Formula; Space group; Case; Theory; net spin moment [μ_B/atom]
high-temperature V₃O₅; -; ε_biax = -3% in the (001) plane; DFT-LDA; 0.49
Zn4VN4; P-43m; at 10 GPa; GGA-PBEsol; 0.11
LiCr2InF8; I422; spins alternating (101) planes; revPBE; 0.00
CaLa2FeO6; R-3; +1% uniaxial strain along [0001]; GGA-PBE; 0.20